Computed values

formula	space group	case	method	elastic constant C13 [GPa]	elastic constant C33 [GPa]	elastic constant C44 [GPa]	largest spin moment on one atom [μB]	Poisson's ratio (Hill average)	longitudinal speed of sound in a polycrystal [km/s]
europium cobalt phosphide EuCo$_4$P$_3$	P4/mmm, #123	on the lattice of EuCu4P3	r2SCAN	19.54	64.23	55.44	6.723	0.060	4.138